DFT results

Formula & Space group & Functional & Result \\
\hline
CsC4O2N2H3S & C2/m & r²SCAN & EFG tensor eigenvalue V_zz for Cs -5.73 ×10²¹ V/m²; EFG asymmetry (Cs) 0.78; Cs quadrupolar coupling magnitude 0.475 MHz; maximum cesium nuclear quadrupole resonance (NQR) frequency 0.095 MHz; EFG tensor eigenvalue V_zz for O -12.2 ×10²¹ V/m²; EFG asymmetry (O) 0.91 \\
orthorhombic MnPtZn & Imm2, No. 44 & r²SCAN & EFG tensor eigenvalue V_zz for Mn 1.62 ×10²¹ V/m²; EFG asymmetry (Mn) 0.28; Mn quadrupolar coupling magnitude 12.9 MHz; maximum manganese nuclear quadrupole resonance (NQR) frequency 3.82 MHz; EFG tensor eigenvalue V_zz for Zn 2.81 ×10²¹ V/m²; EFG asymmetry (Zn) 0.63 \\
orthorhombic BaCaTaN3 & Cmcm, No. 63 & r²SCAN & EFG tensor eigenvalue V_zz for Ba 15.9 ×10²¹ V/m²; EFG asymmetry (Ba) 0.25; Ba quadrupolar coupling magnitude 91.0 MHz; maximum barium nuclear quadrupole resonance (NQR) frequency 45.9 MHz; EFG tensor eigenvalue V_zz for Ca 1.98 ×10²¹ V/m²; EFG asymmetry (Ca) 1 \\
triclinic Fe4Ni7Rh & P-1, No. 2 & r²SCAN & EFG tensor eigenvalue V_zz for Rh -1.69 ×10²¹ V/m²; EFG asymmetry (Rh) 0.95 \\